Calculated properties

formula  symmetry  case  theory  result
cubic YCu5 intermetallic  #216  -  optB86b-vdW  DOS within ~0.2 eV of E_F 0.572 states/eV per atom
orthorhombic Bi2BrIS2  #25  -  HSE06+D3  unit-cell edge length a 4.170 Å; lattice parameter b 5.508 Å; lattice parameter c 8.890 Å; density 5.602 g cm⁻³; average nearest-neighbour interatomic distance 2.859 Å; mean interatomic distance between iodine and its 2 nearest neighbouring atoms 3.073 Å
tetragonal ZrTiPt2Si2 (zirconium titanium platinum silicide)  #115  -1.5% (001) biaxial strain  DFT-HSE06  calculated min. direct gap 1.737 eV
A15 Mo3Sn  -  -  TM  formation energy per atom -0.1 eV atom⁻¹
scheelite-type CaO4Se  -  -  DFT-r2SCAN  Hill shear modulus 44.62 GPa; Hill-averaged Young's modulus 114.7 GPa; C11 162.0 GPa; C12 69.85 GPa; C13 54.86 GPa; C33 127.5 GPa
Ca3Ga6BiSb2  C2/m  -  DFT-HSE06  calculated VBM–CBM gap 0.0 eV
trigonal Lu2O2Te  #164  -  DD-RSH-CAM+SOC  calculated min. direct gap 1.129 eV
rhombohedral C2F6O6Se2Zn  #148  -  r2SCAN+D3(BJ)  volume 14 Å³ per atom